Simulation summary

Calculations on the V_{Rh}⁰ defect (site 3 of 4) in Ti2MoRh9 (P4/mmm) (48-atom cell) with GGA-PBEsol yield a density of states N(E) averaged over approximately E_F ± 0.4 eV of 0.757 states/eV per atom. Calculations on ZrRh8Sb2 (Immm) with r²SCAN yield a lattice constant a of 4.028 Å, a b-axis lattice constant of 7.167 Å and a lattice parameter c of 12.23 Å. Calculations on the (10-10) surface plane of GdAuSn (P63mc) (4.0 Å film) with GGA-PBEsol yield a density of states N(E) averaged over approximately E_F ± 0.2 eV of 1.519 states/eV per atom, a spin polarization P close to the Fermi level of -47.00 % and a maximum atom-resolved spin moment of 7.040 Bohr magnetons. Calculations on Sr2MgZn (R3m) with r²SCAN yield a lattice constant a of 4.741 Å, a lattice parameter c of 23.82 Å, a density of 2.847 g/cm^3, a mean nearest-neighbor separation of 3.113 Å and a smallest interatomic separation of 2.737 Å. Calculations on the (1 1 0) surface plane of ordered MgIn0.8Al0.2 (P4/mmm) (6.8 Å film) with MS-PBEl yield a density of states N(E) averaged over approximately E_F ± 0.2 eV of 0.482 states/eV per atom. With HSE06, we obtain for the (1 0 0) surface plane of PbSnSe2 (P4/nmm) (8.5 Å film) a calculated lowest direct band-gap energy E_dir of 1.268 eV. Calculations on Zn2VO4 (Fd-3m) with GGA-PBEsol yield a net spin moment of 0.14 μB/atom. Calculations on Hf3GaN2 (P63/mmc) with HSE06 yield a density of states N(E) averaged over approximately E_F ± 0.4 eV of 0.282 states/eV per atom. With r2SCAN+SOC, we obtain for HfTa2Nb2C5 (C2/m) a density of states N(E) averaged over approximately E_F ± 0.4 eV of 0.303 states/eV per atom. Calculations on Sc2PdCuAl4 (Amm2) with OFR2 (remark: doubtful: it includes the strain energy of another functional's geometry) yield a formation energy per atom of -0.63 eV per atom. With LDA, we obtain for Au3SnBi3 (R-3) a density of states N(E) averaged over approximately E_F ± 0.4 eV of 0.466 states/eV per atom. With HSE12s+SOC, we obtain for the (11-20) surface plane of GaBNP (P3m1) (6.4 Å film) an electron affinity of 3.33 eV. With SevenNet-l3i5 (machine-learned potential), we obtain for Co2Pt2Ni3 (R3m) a stiffness matrix element C44 of 66.40 GPa, a Poisson's ratio from the Hill-averaged bulk and shear moduli of 0.341, a polycrystalline longitudinal sound velocity of 4.849 km s⁻¹, a speed of sound (shear waves, polycrystal) of 2.380 km s⁻¹ and an elastic Debye temperature θ_D of 341.1 K. Calculations on the (010) surface of IrAsTe (P21/c) (12.3 Å film) with GW (G₀W₀@r2SCAN) yield a calculated lowest direct band-gap energy E_dir of 0.608 eV. Calculations on the As_{P} defect in Cu5AlP (P4/mmm) (1 in 4) with r²SCAN yield a lattice constant a of 3.817 Å, a lattice parameter c of 6.193 Å, an average nearest-neighbor distance at the 8-coordinate dopant site of 2.407 Å and a per-atom volume change ΔV/V_0 of 1.473 %. Calculations on Mn3Fe (P63/mmc) with MS1 yield a calculated bandgap energy of 0.00 eV. Calculations on the (1 0 0) surface plane of MgSO4 (I-4) (5.2 Å film) with GGA-PBEsol yield an E_vac − E_VBM of 8.20 eV. With GGA-PBEsol, we obtain for the Au_{Ag} defect (site 3 of 4) in Ag4Cu5 (P3m1) (3.57% Au) a density of states N(E) averaged over approximately E_F ± 0.4 eV of 0.293 states/eV per atom. Calculations on the In_{Ge} defect in Ti5Ge3 (P-31m) (1 in 18) with r2SCAN+SOC yield a density of states N(E) averaged over approximately E_F ± 0.4 eV of 0.680 states/eV per atom. With SevenNet-0 (machine-learned potential), we obtain for MgHf2C (R-3m) a formation energy per atom of -0.56 eV per atom. With HISS, we obtain for ordered Mg0.5Zn0.5S (P-4m2) a calculated largest spacing between adjacent energy levels near the Fermi level of 4.351 eV and a calculated HOMO-LUMO gap of 4.351 eV. With HSE06, we obtain for the V_{Ge}⁰ defect (site 8 of 8) in TaNb2MoGe8 (Pm) (24-atom cell) a density of states N(E) averaged over approximately E_F ± 0.4 eV of 0.390 states/eV per atom. Calculations on the (11-20) surface plane of IrCo3Ni (R3m) (7.7 Å film) with r²SCAN yield a work function Φ of 4.41 eV. Calculations on Mg substituting for Y in rock-salt YN (Fm-3m) (1 in 16) with HSE06 (remark: doubtful: it includes the strain energy of another functional's geometry) yield a ΔE_sub of 4.28 eV. Calculations on Sc3Ni2Ga (P4/mmm) with HSE06 yield a density of states N(E) averaged over approximately E_F ± 0.2 eV of 0.450 states/eV per atom. With LDA, we obtain for ordered Y4Ge2.5Sn0.5 (I-4) a density of states N(E) averaged over approximately E_F ± 0.4 eV of 0.449 states/eV per atom. With rev-vdW-DF2, we obtain for the (0 0 1) surface plane of MnIr4 (I4/m) (7.6 Å film) (remark: not the ground state) a net spin moment of 0.59 μB/atom. Calculations on the Y_{Zr} defect in ZrMoAl6 (P4/mmm) (1 in 4) with r2SCAN-L yield a density of states N(E) averaged over approximately E_F ± 0.4 eV of 0.373 states/eV per atom. With GGA-PBEsol, we obtain for the (0 1 0) surface plane of NbCo (Pnma) (4.0 Å film) a density of states N(E) averaged over approximately E_F ± 0.2 eV of 1.011 states/eV per atom. Calculations on the (1 0 0) surface plane of Ti6C2N (P42/mnm) (7.4 Å film) with LDA yield a work function Φ of 2.78 eV. With PBEsol+DMFT, we obtain for a slab cut parallel to the (111) plane of Mn3Rh (about 8 Å thick, with Fe for the outermost Mn) a calculated bandgap energy of 0.00 eV. With HSE06, we obtain for the V_{Ge}⁰ defect (next to 2 Ge and 7 Sc) in Sc3Ge4 (Cmcm) (42-atom cell, Ge-rich) (remark: doubtful: it includes the strain energy of another functional's geometry) an energy of formation of 1.74 eV.